Within DFT (r2SCAN), monoclinic CaTlSbI4Br2 (space group C2) is found to have a ⟨d_NN⟩ (I site, 2-fold coordination) of 3.089 Å.